Within DFT-LDA, zincblende InP (F-43m, cubic) (ε_[110] = -0.75%, uniaxial) is found to have an effective mass of electrons of 0.05 m₀. In experiments on unstrained InP (F-43m), the electron mass is 0.077 m_e (at Γ).

Within GW (G0W0@PBE), ZrTiSn2S8 (C2/m) is found to have a computed E_g of 0.8 eV.